First-principles data

Calculations on CaAg2Au8 (C2/m) with r2SCAN yield a silver 4d occupation number per atom of 9.9, a centre of gravity of the occupied Ag 4d states with respect to the Fermi energy of -4.56 eV, a gold 5d occupation number per atom of 9.8 and a centre of gravity of the occupied Au 5d states with respect to the Fermi energy of -4.34 eV.
Calculations on CaGa5 (I4/mmm) with r2SCAN yield an interband ε_2 at 3 eV of 26 and an interband ε_2 at 5 eV of 5.8.
With r2SCAN, we obtain for ScZr2Al (P4/mmm) a C_abs/V of a small sphere in water (400–700 nm) of 17 μm²/μm³ and a C_abs/V of a small sphere in water (700–1350 nm) of 4.1 μm²/μm³.
With r2SCAN, we obtain for monoclinic UCrP (P2_1/m) a Fermi-level DOS including spin-orbit effects of 0.72 per eV per atom.
Calculations on BaNiRhGe2 (I-4m2) with r2SCAN yield an average atomic basin volume of barium from Bader analysis of 26.6 Å^3, an average atomic basin volume of nickel from Bader analysis of 14.5 Å^3, an average atomic basin volume of rhodium from Bader analysis of 20.0 Å^3 and an average atomic basin volume of germanium from Bader analysis of 21.8 Å^3.
Calculations on tetragonal (H5O2)2(SO4) (P-42_1c) with r2SCAN+rVV10 yield a hydrogen 1s occupation number per atom of 0.4, an occupied H 1s band centre relative to the VBM of -7.13 eV, a sulfur 3p occupation number per atom of 1.2, an occupied S 3p band centre relative to the VBM of -5.57 eV, an oxygen 2p occupation number per atom of 4.9 and an occupied O 2p band centre relative to the VBM of -3.27 eV.
Calculations on orthorhombic Ba3Bi5 (Fdd2) with r2SCAN+rVV10 yield a mean atoms-in-molecules (AIM) charge on Ba of 1.26 e and a mean atoms-in-molecules (AIM) charge on Bi of -0.76 e.
Calculations on Cu2ZnSnSe3S (P1) with r2SCAN yield a C11 of 89.8 GPa, a C12 of 55.6 GPa, a C13 of 55.6 GPa, a C22 of 89.5 GPa, a C23 of 55.7 GPa and a C33 of 90.4 GPa.
Calculations on orthorhombic MgPtO3 (Cmcm) with r2SCAN yield a V_zz at the Mg nucleus of -1.23 ×10²¹ V/m², an asymmetry parameter η of the Mg EFG tensor of 0.94, a Mg quadrupolar coupling constant C_Q (absolute value) of 5.90 MHz and a highest zero-field quadrupole resonance frequency of the Mg nuclei of 1.58 MHz.
Calculations on monoclinic Hg3ZrS2Cl6 (P2_1/c) with r2SCAN with spin–orbit coupling yield a valence-band spin splitting Δ_v of 0.00 meV, a spin-splitting parameter α of the valence band of 0.00 eV Å, a conduction-band spin splitting of 0.00 meV and a conduction-band spin-splitting constant α of 0.00 eV Å.
Calculations on monoclinic SrCa6Ir (C2/c) with r2SCAN (remark: metallic, and in good metals electrons carry most of the heat) yield a K/G of 1.72, a longitudinal sound velocity v_L of 3.31 km s⁻¹, a S-wave velocity V_S of 1.90 km s⁻¹, an average sound speed v_avg of 2.11 km s⁻¹, a Θ_D of 183 K and a κ_ph,min of 0.33 W/mK.
With r2SCAN+rVV10, we obtain for rhombohedral La7HgBr12 (R-3) a m_h* (ab plane) of 36 m₀ and a c-axis hole effective mass of 0.15 m₀.
With HSE06, we obtain for NbTe3O9 (Cc) a max abs(m) in O atomic spheres of 0.21 μ_B.
Calculations on trigonal Hg3NbF6 (P-31m) with r2SCAN+rVV10 yield a Fermi-level DOS including spin-orbit effects of 0.09 per eV per atom.
With r2SCAN, we obtain for monoclinic Zr2CuP (P2_1/m) an average volume per atom of 17.1 Å^3/atom.
Calculations on Ta2Nb3Ru3 (R3m) with r2SCAN yield an average atomic basin volume of tantalum from Bader analysis of 14.7 Å^3, an average atomic basin volume of niobium from Bader analysis of 14.4 Å^3 and an average atomic basin volume of ruthenium from Bader analysis of 18.9 Å^3.